Calculations on Co5Pt (P-62m) with r2SCAN yield a C_abs/V of a small sphere in water (400–700 nm) of 10 μm²/μm³ and a C_abs/V of a small sphere in water (700–1350 nm) of 3.5 μm²/μm³.

With r2SCAN, we obtain for Sr2Ni3Si2 (Pmma) a C_abs/V of a small sphere in water (400–700 nm) of 26 μm²/μm³ and a C_abs/V of a small sphere in water (700–1350 nm) of 5.5 μm²/μm³.

With r2SCAN, we obtain for ScMgZnAl (Pmmm) a C_abs/V of a small sphere in water (400–700 nm) of 16 μm²/μm³ and a C_abs/V of a small sphere in water (700–1350 nm) of 5.4 μm²/μm³.

Calculations on Sc2PtCu2 (Immm) with r2SCAN yield a C_abs/V of a small sphere in water (400–700 nm) of 18 μm²/μm³ and a C_abs/V of a small sphere in water (700–1350 nm) of 5.4 μm²/μm³.

Calculations on Pt3CuGa (C2/c) with r2SCAN yield a C_abs/V of a small sphere in water (400–700 nm) of 19 μm²/μm³ and a C_abs/V of a small sphere in water (700–1350 nm) of 4.8 μm²/μm³.

With r2SCAN, we obtain for Y2Ni4Ge3Si (P-4m2) a C_abs/V of a small sphere in water (400–700 nm) of 21 μm²/μm³ and a C_abs/V of a small sphere in water (700–1350 nm) of 6.9 μm²/μm³.

Calculations on CaAu8Al4 (I4/mmm) with r2SCAN yield a C_abs/V of a small sphere in water (400–700 nm) of 19 μm²/μm³ and a C_abs/V of a small sphere in water (700–1350 nm) of 2.9 μm²/μm³.

Calculations on AgInSe2 (R3m) with r2SCAN+rVV10 yield a C_abs/V of a small sphere in water (400–700 nm) of 7.4 μm²/μm³ and a C_abs/V of a small sphere in water (700–1350 nm) of 3.2 μm²/μm³.

With r2SCAN, we obtain for La3Rh7Pt2 (R-3m) a C_abs/V of a small sphere in water (400–700 nm) of 12 μm²/μm³ and a C_abs/V of a small sphere in water (700–1350 nm) of 3.4 μm²/μm³.

Calculations on YScGa6 (P4/mmm) with r2SCAN yield a C_abs/V of a small sphere in water (400–700 nm) of 9.7 μm²/μm³ and a C_abs/V of a small sphere in water (700–1350 nm) of 3.7 μm²/μm³.

With r2SCAN, we obtain for Y2Cu3 (Cmcm) a C_abs/V of a small sphere in water (400–700 nm) of 30 μm²/μm³ and a C_abs/V of a small sphere in water (700–1350 nm) of 3.5 μm²/μm³.

Calculations on Mo2Ni6Ir (Fmmm) with r2SCAN yield a C_abs/V of a small sphere in water (400–700 nm) of 8.9 μm²/μm³ and a C_abs/V of a small sphere in water (700–1350 nm) of 3.3 μm²/μm³.

Calculations on Ru2HfAl (P4/mmm) with r2SCAN yield a C_abs/V of a small sphere in water (400–700 nm) of 9.5 μm²/μm³ and a C_abs/V of a small sphere in water (700–1350 nm) of 9.9 μm²/μm³.

Calculations on HfNi2P2 (P-3m1) with r2SCAN yield a C_abs/V of a small sphere in water (400–700 nm) of 15 μm²/μm³ and a C_abs/V of a small sphere in water (700–1350 nm) of 9.1 μm²/μm³.

With r2SCAN, we obtain for La8CuIn2 (C2/m) a C_abs/V of a small sphere in water (400–700 nm) of 15 μm²/μm³ and a C_abs/V of a small sphere in water (700–1350 nm) of 4.1 μm²/μm³.

With r2SCAN, we obtain for Hf3ZrAg2 (P4mm) a C_abs/V of a small sphere in water (400–700 nm) of 12 μm²/μm³ and a C_abs/V of a small sphere in water (700–1350 nm) of 4.6 μm²/μm³.

Calculations on Sc2Rh3Sn (P-3m1) with r2SCAN yield a C_abs/V of a small sphere in water (400–700 nm) of 16 μm²/μm³ and a C_abs/V of a small sphere in water (700–1350 nm) of 6.0 μm²/μm³.

With r2SCAN, we obtain for VCrRhIr (Pmmm) a C_abs/V of a small sphere in water (400–700 nm) of 8.1 μm²/μm³ and a C_abs/V of a small sphere in water (700–1350 nm) of 2.5 μm²/μm³.

With r2SCAN, we obtain for CaPtInSn (C2/m) a C_abs/V of a small sphere in water (400–700 nm) of 16 μm²/μm³ and a C_abs/V of a small sphere in water (700–1350 nm) of 6.7 μm²/μm³.

With r2SCAN, we obtain for MgRu4Sn3 (I4/mmm) a C_abs/V of a small sphere in water (400–700 nm) of 15 μm²/μm³ and a C_abs/V of a small sphere in water (700–1350 nm) of 10 μm²/μm³.

With r2SCAN, we obtain for AgAu2Zn8 (Immm) a C_abs/V of a small sphere in water (400–700 nm) of 11 μm²/μm³ and a C_abs/V of a small sphere in water (700–1350 nm) of 2.4 μm²/μm³.

Calculations on Nb15Ru (Pm-3m) with r2SCAN yield a C_abs/V of a small sphere in water (400–700 nm) of 12 μm²/μm³ and a C_abs/V of a small sphere in water (700–1350 nm) of 4.1 μm²/μm³.

With r2SCAN, we obtain for Ni2AuAl (P4/mmm) a C_abs/V of a small sphere in water (400–700 nm) of 24 μm²/μm³ and a C_abs/V of a small sphere in water (700–1350 nm) of 4.9 μm²/μm³.

Calculations on Ca4PdAu2 (R-3m) with r2SCAN yield a C_abs/V of a small sphere in water (400–700 nm) of 39 μm²/μm³ and a C_abs/V of a small sphere in water (700–1350 nm) of 5.4 μm²/μm³.